DFT results

At the DFT-r2SCAN level, CaV2TeO8 (space group C2/m, no. 12) shows an electron effective mass for density of states calculations of 1.8 mₑ, an effective conduction band density of states (300 K) of 6.1e+19 cm⁻³, an energy of the next conduction band above the lowest one of 0.41 eV, a hole effective mass of 4.0 mₑ, a m_h* (DOS) of 5.6 mₑ and a VB effective density of states at room temperature of 3.3e+20 cm⁻³.
According to r²SCAN+U+rVV10, C6H20CuMnO16 (space group P-1, no. 2) has an electron effective mass for density of states calculations of 14 mₑ, an effective conduction band density of states (300 K) of 1.3e+21 cm⁻³, a spacing of the two lowest conduction bands in the spin channel of the CBM of 2.54 eV, an exchange splitting between the conduction band minima of the two spin channels of 2.54 eV, a hole effective mass of 39 mₑ and a m_h* (DOS) of 10 mₑ.
At the r²SCAN+rVV10 level, C15H12ClN3O4 (space group Cc, no. 9) shows an electron effective mass for density of states calculations of 12 mₑ, an effective conduction band density of states (300 K) of 1.1e+21 cm⁻³, an energy of the next conduction band above the lowest one of 0.00 eV, a m_h* (DOS) of 21 mₑ, a VB effective density of states at room temperature of 2.5e+21 cm⁻³ and an energy separation ΔE to the next valence band of 0.00 eV.
According to r²SCAN+rVV10, RbLiNp2Se4 (space group Cmcm) has an electron effective mass for density of states calculations of 0.68 mₑ, an effective conduction band density of states (300 K) of 1.4e+19 cm⁻³, a spacing of the two lowest conduction bands in the spin channel of the CBM of 0.61 eV, a hole effective mass of 0.33 mₑ, a m_h* (DOS) of 2.0 mₑ and a VB effective density of states at room temperature of 7e+19 cm⁻³.
At the r²SCAN+rVV10 level, C12H20N2OSi (space group P21, no. 4) shows an electron effective mass for density of states calculations of 15 mₑ, an effective conduction band density of states (300 K) of 1.5e+21 cm⁻³, an energy of the next conduction band above the lowest one of 0.00 eV, a hole effective mass of 6.0 mₑ, a m_h* (DOS) of 8.7 mₑ and a VB effective density of states at room temperature of 6.5e+20 cm⁻³.
At the DFT-r2SCAN level, Cu2GeS3 (space group Cmc21, no. 36) shows an electron effective mass for density of states calculations of 0.17 mₑ, an effective conduction band density of states (300 K) of 1.8e+18 cm⁻³, an energy of the next conduction band above the lowest one of 0.56 eV, a hole effective mass of 1.3 mₑ, a m_h* (DOS) of 2.8 mₑ and a VB effective density of states at room temperature of 1.2e+20 cm⁻³.
According to DFT-r2SCAN, AgCuZrSe3 (space group Cmcm, no. 63) has an electron effective mass for density of states calculations of 0.70 mₑ, an effective conduction band density of states (300 K) of 1.5e+19 cm⁻³, an energy of the next conduction band above the lowest one of 0.00 eV, a hole effective mass of 0.50 mₑ, a m_h* (DOS) of 1.4 mₑ and a VB effective density of states at room temperature of 4.1e+19 cm⁻³.
According to r²SCAN+rVV10, Ba2YAlSe5 (space group P-1, no. 2) has an electron effective mass for density of states calculations of 0.61 mₑ, an effective conduction band density of states (300 K) of 1.2e+19 cm⁻³, an energy of the next conduction band above the lowest one of 0.91 eV, a hole effective mass of 0.84 mₑ, a m_h* (DOS) of 1.1 mₑ and a VB effective density of states at room temperature of 3e+19 cm⁻³.
According to r²SCAN+U, NaZnVCl6 (space group P-31c) has an electron effective mass for density of states calculations of 7.1 mₑ, an effective conduction band density of states (300 K) of 4.8e+20 cm⁻³, a spacing of the two lowest conduction bands in the spin channel of the CBM of 0.00 eV, a hole effective mass of 12 mₑ, a m_h* (DOS) of 15 mₑ and a VB effective density of states at room temperature of 1.5e+21 cm⁻³.
According to DFT-r2SCAN, CsNbWO6 (space group Imma, no. 74) has an electron effective mass for density of states calculations of 1.0 mₑ, an effective conduction band density of states (300 K) of 2.6e+19 cm⁻³, an energy of the next conduction band above the lowest one of 0.04 eV, a hole effective mass of 2.3 mₑ, a m_h* (DOS) of 5.5 mₑ and a VB effective density of states at room temperature of 3.3e+20 cm⁻³.
At the DFT-r2SCAN level, MgThSe3 (space group Cmcm, no. 63) shows an electron effective mass for density of states calculations of 1.4 mₑ, an effective conduction band density of states (300 K) of 4.3e+19 cm⁻³, an energy of the next conduction band above the lowest one of 0.33 eV, a hole effective mass of 0.41 mₑ, a m_h* (DOS) of 0.52 mₑ and a VB effective density of states at room temperature of 9.3e+18 cm⁻³.
At the DFT-r2SCAN level, CaAg4F6 (space group P1) shows an electron effective mass for density of states calculations of 0.57 mₑ, an effective conduction band density of states (300 K) of 1.1e+19 cm⁻³, an energy of the next conduction band above the lowest one of 2.94 eV, a hole effective mass of 8.6 mₑ, a m_h* (DOS) of 12 mₑ and a VB effective density of states at room temperature of 1e+21 cm⁻³.
According to r²SCAN+rVV10, Cs2CoVSe4 (space group Fddd, no. 70) has an electron effective mass for density of states calculations of 5.1 mₑ, an effective conduction band density of states (300 K) of 2.9e+20 cm⁻³, a spacing of the two lowest conduction bands in the spin channel of the CBM of 0.00 eV, a hole effective mass of 3.3 mₑ, a m_h* (DOS) of 4.4 mₑ and a VB effective density of states at room temperature of 2.3e+20 cm⁻³.
At the DFT-r2SCAN level, KAgGaF6 (space group C2, no. 5) shows an electron effective mass for density of states calculations of 7.8 mₑ, an effective conduction band density of states (300 K) of 5.5e+20 cm⁻³, a spacing of the two lowest conduction bands in the spin channel of the CBM of 4.34 eV, an exchange splitting between the conduction band minima of the two spin channels of 3.81 eV, a hole effective mass of 10 mₑ and a m_h* (DOS) of 6.7 mₑ.
At the r²SCAN+rVV10 level, C14H16N2S4 (space group C2/c, no. 15) shows an electron effective mass for density of states calculations of 4.7 mₑ, an effective conduction band density of states (300 K) of 2.6e+20 cm⁻³, an energy of the next conduction band above the lowest one of 0.00 eV, a hole effective mass of 5.6 mₑ, a m_h* (DOS) of 5.6 mₑ and a VB effective density of states at room temperature of 3.3e+20 cm⁻³.
According to r²SCAN+U+rVV10, RbMn2Br6 (space group C2/m, no. 12) has an electron effective mass for density of states calculations of 13 mₑ, an effective conduction band density of states (300 K) of 1.1e+21 cm⁻³, a spacing of the two lowest conduction bands in the spin channel of the CBM of 3.15 eV, a hole effective mass of 10 mₑ, a m_h* (DOS) of 11 mₑ and a VB effective density of states at room temperature of 8.6e+20 cm⁻³.
At the r²SCAN+rVV10 level, C6H12O4S (space group P21) shows an electron effective mass for density of states calculations of 1.7 mₑ, an effective conduction band density of states (300 K) of 5.5e+19 cm⁻³, an energy of the next conduction band above the lowest one of 0.61 eV, a hole effective mass of 5.6 mₑ, a m_h* (DOS) of 5.9 mₑ and a VB effective density of states at room temperature of 3.6e+20 cm⁻³.
At the r²SCAN+rVV10 level, Rb2MgTe2 (space group Ibam, no. 72) shows an electron effective mass for density of states calculations of 0.25 mₑ, an effective conduction band density of states (300 K) of 3.2e+18 cm⁻³, an energy of the next conduction band above the lowest one of 0.86 eV, a hole effective mass of 1.8 mₑ, a m_h* (DOS) of 2.2 mₑ and a VB effective density of states at room temperature of 8.2e+19 cm⁻³.
At the r²SCAN+U level, double perovskite Sr2MnUO6 shows an electron effective mass for density of states calculations of 27 mₑ, an effective conduction band density of states (300 K) of 3.6e+21 cm⁻³, a spacing of the two lowest conduction bands in the spin channel of the CBM of 0.00 eV, an exchange splitting between the conduction band minima of the two spin channels of 0.14 eV, a hole effective mass of 3.6 mₑ and a m_h* (DOS) of 5.4 mₑ.
According to r²SCAN+U, PaRuV2O8 (space group Cmmm, no. 65) has an electron effective mass for density of states calculations of 9.8 mₑ, an effective conduction band density of states (300 K) of 7.8e+20 cm⁻³, a spacing of the two lowest conduction bands in the spin channel of the CBM of 0.09 eV, a hole effective mass of 2.0 mₑ, a m_h* (DOS) of 3.6 mₑ and a VB effective density of states at room temperature of 1.7e+20 cm⁻³.
At the r²SCAN+U level, CaNiCoO(PO4)2 (space group Pm, no. 6) shows an electron effective mass for density of states calculations of 3.6 mₑ, an effective conduction band density of states (300 K) of 1.7e+20 cm⁻³, a spacing of the two lowest conduction bands in the spin channel of the CBM of 0.12 eV, an exchange splitting between the conduction band minima of the two spin channels of 0.07 eV, a hole effective mass of 6.1 mₑ and a m_h* (DOS) of 4.5 mₑ.
At the r²SCAN+rVV10 level, UHSeBr (space group R3m, no. 160) shows an electron effective mass for density of states calculations of 2.6 mₑ, an effective conduction band density of states (300 K) of 1.1e+20 cm⁻³, a spacing of the two lowest conduction bands in the spin channel of the CBM of 0.90 eV, an exchange splitting between the conduction band minima of the two spin channels of 1.38 eV, a hole effective mass of 5.3 mₑ and a m_h* (DOS) of 6.7 mₑ.
According to r²SCAN+U, Tl2NiAsF6 (space group P-1, no. 2) has an electron effective mass for density of states calculations of 6.2 mₑ, an effective conduction band density of states (300 K) of 3.9e+20 cm⁻³, a spacing of the two lowest conduction bands in the spin channel of the CBM of 1.62 eV, a hole effective mass of 3.1 mₑ, a m_h* (DOS) of 3.4 mₑ and a VB effective density of states at room temperature of 1.6e+20 cm⁻³.
At the r²SCAN+rVV10 level, Rb3TlU2Te6 (space group C2/m) shows an electron effective mass for density of states calculations of 12 mₑ, an effective conduction band density of states (300 K) of 1e+21 cm⁻³, a spacing of the two lowest conduction bands in the spin channel of the CBM of 0.19 eV, a hole effective mass of 2.5 mₑ, a m_h* (DOS) of 2.7 mₑ and a VB effective density of states at room temperature of 1.1e+20 cm⁻³.